First-principles data

Calculations on tetragonal CdGa$_{2}$ in I4/mmm, no. 139 with HSE06 (remark: doubtful: it relaxed to a cell whose proportions differ from the given one's by over 8%) yield an average volume per atom of 20 Å^3/atom.
With GAM, we obtain for orthorhombic CoPdZrSi$_{2}$ in F222, no. 22 (F222 ordered phase) (remark: doubtful: it includes the strain energy of another functional's geometry) an energy relative to the ordered I$\bar{4}$m2 structure of -23.23 meV per atom.